YHf3N4 [P63/mmc]
functional: DFT (PBEsol)
formation energy from the elements: -1.88 eV/atom

Lu₂PN₂ [I4/mmm]
functional: BEEF-vdW
formation energy from the elements: -0.63 eV/atom

Cs2AgRhF6 [Fm-3m]
functional: DFT (PBEsol)
formation energy from the elements: -1.97 eV/atom

Ba₅P₂OSe [P4/mmm]
functional: MS1
formation energy from the elements: -1.66 eV/atom

GaAsS₄ [I-4]
functional: DFT-LDA
formation energy from the elements: -0.33 eV/atom

CsMg₃CdBi₃ [Pmm2]
functional: r²SCAN+D3(BJ)
formation energy from the elements: -0.39 eV/atom

Ba2LiAuIn4 [Amm2]
functional: DFT (PBEsol)
formation energy from the elements: -0.46 eV/atom

Cs₄Li₂PBi [Amm2]
functional: DFT (PBEsol)
formation energy from the elements: -0.41 eV/atom

ordered Ga₀.₅Al₀.₅P [P6₃mc]
functional: r²SCAN+D3(BJ)
formation energy from the elements: -0.33 eV/atom

NiSn₈ [P-62m]
functional: PET-OMat-S (machine-learned potential)
formation energy from the elements: -0.02 eV/atom

Hf₂MnCo₃ [R-3m]
functional: r2SCAN meta-GGA
remark: doubtful
formation energy from the elements: -0.31 eV/atom

Cd₃SSeTe [Imm2]
functional: DFT (PBEsol)
formation energy from the elements: -0.50 eV/atom

MgZnHg₂SeTe₃ [Amm2]
functional: DFT (PBEsol)
formation energy from the elements: -0.42 eV/atom

NpB₂Ge [R-3m]
functional: r2SCAN meta-GGA
remark: doubtful: it includes the strain energy of another functional's geometry
formation energy from the elements: 0.13 eV/atom

Ga₃AlPSb₃ [R3m]
functional: r2SCAN meta-GGA
formation energy from the elements: -0.26 eV/atom

CuFe₃Ni₃ [R3m]
functional: r2SCAN meta-GGA
formation energy from the elements: 0.06 eV/atom

Sn₅Se₇ [C2/m]
functional: DFT-LDA
remark: doubtful: it includes the strain energy of another functional's geometry
formation energy from the elements: -0.40 eV/atom

magnesium orthogermanate (Mg₂GeO₄) [Cmc2₁]
functional: HSE06 hybrid DFT
formation energy from the elements: -2.35 eV/atom

lanthanum pyrosilicate (La₂Si₂O₇) [C2/m]
functional: r2SCAN meta-GGA
formation energy from the elements: -3.48 eV/atom

ordered Mg₀.₂₅Cd₀.₇₅Te [P2₁/m]
functional: DFT (PBEsol)
formation energy from the elements: -0.38 eV/atom

kesterite CdCu₂GeSe₄ [I-4]
functional: DFT (PBEsol)
formation energy from the elements: -0.31 eV/atom

Sr₃CuIrO₆ [C2/c]
functional: DFT (PBEsol)
formation energy from the elements: -1.98 eV/atom

Y₂LuZn₆Al₆ [Fmmm]
functional: r2SCAN meta-GGA
formation energy from the elements: -0.44 eV/atom

TaPtSi [Cmcm]
functional: MS-B86bl
formation energy from the elements: -0.57 eV/atom